LAK run on Ta6S (space group P-1), r2SCAN structure, axes a < c < b finished: ρ·λ (constant-MFP model, with ρ taken as 3/Tr σ) = 34.3 ×10⁻¹⁶ Ω m²
r²SCAN run on amorphous indium gallium zinc oxide with an atomic ratio of In:Ga:Zn = 1:3:6, Zn atom (bonded to 4 O; to 5 O without the defect; 1.87 Å from the defect) at an O vacancy (charge 0; the missing O was bonded to 4 Zn; nearest metals Zn at 1.6 Å, Zn at 1.7 Å, Zn at 1.8 Å, Zn at 1.9 Å and Zn at 2.7 Å) (remark: not checked against measurements; a learned potential made the glass; with the core hole its sign may differ) finished: Zn 1s binding energy shift in the initial-state approximation, relative to the Zn mean in the pristine film = 0.70 eV, defect-induced initial-state shift in the Zn 1s binding energy of the same atom = 0.77 eV
r²SCAN run on θ-CuAl₂, Co substitutional on Al (remark: not checked against measurements) finished: V_rel = -6.0 Å3, local moment of the impurity atom = 1.6 μ_B, defect-induced change in total magnetic moment = 1.6 μ_B, rate of change of formation energy with (001) in-plane biaxial tensile strain = -12 meV/%, formation energy change per unit tensile strain under [100] uniaxial stress = -4 meV/%
rev-vdW-DF2 run on CH₃C(C)OH/Ir(211) adsorption system finished: Bader net charge Q_ads = -0.16 e, adsorbate-induced work function change, one adsorbate per 1.09 nm² = -0.42 eV, highest-frequency harmonic mode of the adsorbate = 3296 cm^-1
optB88-vdW//rev-vdW-DF2 run on reaction Pt(MeCp)(CH3)3(g) + 1/2 Si2H6(g) → PtSi(s) + cyclo[C(CH2)CHCHCHCH](g) + 3/2 C2H4(g) + 7/2 H2(g) (remark: this method missed its lab check, putting depositions too far uphill) finished: E_elec(products) − E_elec(reactants) = 0.08 eV, reaction free energy at 200 °C with each gas at 1 bar = -3.06 eV, reaction free energy at 300 °C with each gas at 1 bar = -3.60 eV, reaction free energy at 400 °C with each gas at 1 bar = -4.14 eV
DD-r2SCAN + one-dimensional multiphonon theory with HSE06 coupling run on InGaZnO₄ (space group P2/m, no. 10), Ga monovacancy, ordered cations, spin moment of 1 μB in the -2 charge state and 0 μB in the -3 charge state (remark: one charge is never the lowest (negative U); the same atoms are lower as another defect; the carrier changes its orbital on the way; other routes probably dominate; such values missed their lab check badly, and real capture can be far faster) finished: electron capture cross section by direct multiphonon emission at 300 K for the defect in charge state -2 = 2.4e-20 cm²
transition-state theory on rev-vdW-DF2//r2SCAN+rVV10 run on bare TiN(100), tricarbonyl(trimethylenemethane)ruthenium adsorbed on a full inhibitor layer of methanethiol (bound by MeSH → CH3S* + ½ H2; 6.2 per nm²), 1.78 nm² cell, gas at 10 Pa (remark: not checked against measurements; with estimated vibrations) finished: log10 of the equilibrium fractional coverage of the molecular (non-dissociated) precursor state at 250 °C, ignoring its reactions = -10.8
DD-PBE0 run on N-doped amorphous In-Zn-O (one N_O, In:Zn = 1:5), O site, host d(O–Zn) = 2.02, 2.04, 2.05 Å and d(O–In) = 2.30 Å, EF = E_CBM, μ = ½E(N₂) and ½E(O₂) (remark: a learned potential made the glass; not checked against measurements, and a related check on crystals missed; one site in one model) finished: formation energy at charge +1 = 5.21 eV, formation energy at charge -1 = 3.50 eV
r²SCAN run on Au (space group Fm3̄m, no. 225), Ti at a substitutional site finished: local moment of the impurity atom = 0.9 μ_B, defect-induced change in total magnetic moment = 1.3 μ_B
PBEsol ΔSCF on r2SCAN+rVV10 geometries run on amorphous Si3N4 with 4.3 NH2 and 4.3 NH per nm², Mo atom (in C6MoO6; bonded to 6 C) of reacted Mo(CO)6 (turned into C6H2MoNO6 (with NH2 from the slab, on Si)), coverage 0.86 per nm² (remark: not checked against measurements; one small patch, and a learned potential made the glass; the surface is metastable, as it has a lower form; other products may be lower; less sure for a transition metal in a compound) finished: core-level Mo 3d5/2 binding-energy shift (relative to Mo bonded to 6 C in gaseous hexacarbonylmolybdenum) = -2.80 eV
rev-vdW-DF2//r2SCAN+rVV10 run on bare copper(111), reaction [C5H7O2]* + Hf(OtBu)4 → OtBu* + [C5H7O2]Hf(OtBu)3* (Hf(OtBu)4 = tetrakis(tert-butoxo)hafnium) at a full inhibitor layer of acetylacetone (enol) (bound by Hacac → C5H7O2* + ½ H2; 2.7 per nm²), 1.48 nm² supercell (remark: not checked against measurements; a product has no bond to the surface, and might desorb) finished: ΔE, separated reactants → adsorbed products = -1.42 eV
harmonic transition-state theory on RPBE//rev-vdW-DF2 run on reaction N2H4* → NH2NH* + H* on Ru(0001) precovered with 0.6 cymene per nm², 1.59 nm² cell, cymene: p-cymene finished: log10(k1/s⁻¹), forward step, T = 200 °C = 6.9, log10(k1/s⁻¹), forward step, T = 300 °C = 8.0, log10(k1/s⁻¹), forward step, T = 400 °C = 8.8, log10 of the reverse rate coefficient in s⁻¹ per surface site at 300 °C, for unit coverages of the reacting species = 1.7
scalar-relativistic LDA run on S + Ti system (two neutral atoms in free space), lowest state found, head-on (180° c.m. scattering), c.m. energies (remark: not checked against measurements) finished: minimum interatomic separation R_min in a collision at 1 eV = 1.516 angstrom, minimum interatomic separation R_min in a collision at 3 eV = 1.469 angstrom, minimum interatomic separation R_min in a collision at 10 eV = 1.354 angstrom, minimum interatomic separation R_min in a collision at 30 eV = 1.165 angstrom, minimum interatomic separation R_min in a collision at 100 eV = 0.918 angstrom, minimum interatomic separation R_min in a collision at 300 eV = 0.695 angstrom
r2SCAN-D4//ωB97X-D3(BJ) run on gas-phase electron-impact dissociative ionization e + MoO₂Cl(NH₂) → MoO₂(NH₂)⁺ + Cl + 2e (remark: not checked against measurements) finished: thermochemical threshold Eth(0 K) = 12.86 eV
transition-state theory on ωB97M-V//r2SCAN+rVV10 run on amorphous SiO2 with 4.1 OH per nm², reaction Ru(tmm)(CO)3 → Ru(tmm)(CO)2* + CO (Ru(tmm)(CO)3 = tricarbonyl(trimethylenemethane)ruthenium) at a full inhibitor layer of 1,3-dimethylimidazol-2-ylidene (bound by IMe + H* → C5H9N2*; 0.7 per nm²), 1.45 nm² cell, gas at 10 Pa (remark: not checked against measurements; from a constrained structure, not a true saddle; one patch of a glass that a learned potential made; the slab has a lower form; with estimated vibrations) finished: Arrhenius activation energy of the reaction from the adsorbed state at 250 °C = 1.62 eV, log10 of the surface reaction rate constant relative to the adsorbed state, k in s⁻¹, T = 250 °C = -3.7, common logarithm of the rate coefficient for the reverse process (per second) at 250 °C = 4.5, log10 of the reaction probability at 250 °C = -15.2
PBE0-D3(BJ)/SMD//B3LYP-D4 with no outer waters and a literature proton hydration energy run on [Ir(NH₃)(H₂O)₅]3+ = [Ir(NH₃)(OH)(H₂O)₄]2+ + H+ (aqueous) (remark: the same calculation in ωB97M-V/SMD missed its lab check; the method's mean absolute error on like measurements is 4.1 log units) finished: acidity constant pK_a at 25 °C = -0.9
LDA run on orthorhombic (oIII, Pca2_1) ZrO₂ with 6.25% of its oxygen sites left vacant without charge compensation, 0 GPa, relaxed Zr₃₂O₆₀ supercell, single domain, 1-axis on the long axis, 3-axis on the polarization vector as defined from cubic fluorite (remark: not checked against measurements) finished: C44 = 85 GPa, C55 = 95 GPa, C66 = 131 GPa
ωB97M-V//ωB97X-D3(BJ) run on gas-phase dissociation Ta(NtBu)(NMe2)2⁻ → Ta(NMe2)2 + NtBu⁻ (remark: not checked against measurements) finished: 0 K dissociation energy = 6.06 eV
one-shot HSE06 on r2SCAN+rVV10 orbitals and geometries run on a free-standing (-111) film of 6 cation layers cut from monoclinic (P21/c) HfO2, bare, doped with 2 Sc for Hf and 1 O vacancy per 44 Å² cell, dopants in the second cation layer (remark: not checked against measurements; the k-mesh can miss a band edge) finished: dopant-side surface ionization potential = 7.63 eV, energy from the valence band maximum to the vacuum level at the far face = 7.60 eV, electron affinity of the surface near the dopants = 2.74 eV, depth of the conduction band minimum below the vacuum level of the far face = 2.72 eV, calculated VBM–CBM gap (counting any surface states) = 4.88 eV
rev-vdW-DF2 run on gaseous Mg(C8H21N2Si)2 (C8H21N2Si has SMILES CN(C)CCC[N-][Si](C)(C)C), from the crystal with space group P-1, 4 formula units per primitive cell finished: permanent dipole moment = 6.11 D, Mg-N bond length (avg.) = 2.104 angstrom
GGA-PBEsol run on Rh (space group Fm3̄m, no. 225), N atoms randomly occupying interstitial sites, defect-to-lattice-site ratio 2.9:100 finished: density of states at the Fermi level = 1.3 states/(eV atom)
r²SCAN run on amorphous indium zinc oxide with an atomic In:Zn ratio of 2:1, Zn atom (neighbours O at 1.94, 2.01, 2.02 and 2.07 Å; H at 1.72 Å; nearest metal Zn at 2.99 Å; 1.72 Å from the defect) at interstitial H (charge 0; as H on metal; nearest metals Zn at 1.7 Å, Zn at 2.4 Å, In at 2.8 Å, In at 3.1 Å and Zn at 3.2 Å) (remark: a learned potential made the glass; the structure isn't a minimum in HSE06; the isotropic part lacks core polarization; this form is never the stable one in HSE06) finished: isotropic part of the ⁶⁷Zn hyperfine interaction = -29.2 MHz, principal ⁶⁷Zn hyperfine coupling constant of smallest magnitude = -10.4 MHz, intermediate-magnitude principal component of the zinc-67 hyperfine interaction = -32.4 MHz, zinc-67 principal hyperfine parameter A of largest magnitude = -44.7 MHz
r2SCAN+rVV10//rev-vdW-DF2 run on surface reaction SiHI₂_ads → SiHI_ads + I_ads on tetragonal MoSi₂(110) terminated by both Mo and Si atoms (remark: the same calculation in rev-vdW-DF2 missed its lab check) finished: activation energy (Ea) relative to the adsorbed reactant state = 0.25 eV
scalar-relativistic r2SCAN run on As + Os system (two neutral atoms in free space), spin treatment: unrestricted, state: lowest found finished: twice the total spin projection (2S_z) at 0.35 Å = 1, twice the total spin projection (2S_z) at 0.4 Å = 3, twice the total spin projection (2S_z) at 0.45 Å = 3, twice the total spin projection (2S_z) at 0.5 Å = 1, twice the total spin projection (2S_z) at 0.6 Å = 1, twice the total spin projection (2S_z) at 0.7 Å = 1